Simulation summary

formula; case; functional; remark; thermochemical threshold Eth(0 K) [eV]
electron-attachment-induced cleavage of vapor-phase BCl₂(OH) into neutral BCl(OH) and the atomic chlorine anion; -; r2SCAN-D4//ωB97X-D3(BJ); not checked against measurements; 1.44
gas-phase DEA channel NbO₂(OH) + e⁻ → NbO₂⁻ + OH; -; PBE0-D3(BJ)//ωB97X-D3(BJ); not checked against measurements; 3.15
electron-attachment-induced cleavage of vapor-phase SiFCl₂Br into neutral SiCl₂Br and the atomic fluorine anion; -; B2GP-PLYP-D3(BJ)//ωB97X-D3(BJ); not checked against measurements; 3.10
electron-attachment-induced cleavage of vapor-phase C₂F₅ into neutral C₂F₄ and the atomic fluorine anion; parent molecule: pentafluoroethyl radical; ωB97M-V//ωB97X-D3(BJ); not checked against measurements; -0.22
gas-phase dissociative ionization e⁻ + FeCpCl(CO)2 → FeCl(CO)2⁺ + Cp + 2 e⁻; -; PBE0-D3(BJ)//ωB97X-D3(BJ); not checked against measurements; 10.35
gas-phase dissociative electron attachment e⁻ + MoCp → Mo⁻ + Cp; -; B2GP-PLYP-D3(BJ)//ωB97X-D3(BJ); not checked against measurements; 1.92
the gas-phase dissociative electron attachment e⁻ + TiCpMe → TiCp + CH3⁻; -; r2SCAN-D4//ωB97X-D3(BJ); "not checked against measurements; a ground state's spin is unsure"; 2.94
the gas-phase dissociative electron attachment e⁻ + CH3 → CH2⁻ + H; -; B2GP-PLYP-D3(BJ)//ωB97X-D3(BJ); not checked against measurements; 4.11